When trigonal Ti4TaCrSi4 (space group P3m1, no. 156) is calculated with hybrid DFT (HSE06), the DOS near E_F (about ±0.2 eV) is 0.229 states/eV per atom, the spin polarisation near the Fermi level is 26.93 % and the maximum local spin moment is 3.469 Bohr magnetons. When tetragonal CaIr2Pb7 (space group I4/mmm, no. 139) (using the CaIr2In7 cell parameters) is calculated with DFT (r2SCAN), the DOS near E_F (about ±0.2 eV) is 0.400 states/eV per atom. We ran hybrid DFT (HSE06) on A15 V3Ge (space group Pm-3n) (+3% uniaxial strain along [110]) and found that its DOS near E_F (about ±0.2 eV) is 0.903 states/eV per atom. When CdI2-type HfTe2 (ε_[11-20] = -1.6%, uniaxial) is calculated with OFR2, the DOS near E_F (about ±0.2 eV) is 0.221 states/eV per atom and the mean carrier speed at the Fermi energy is 3.974 10⁵ m/s.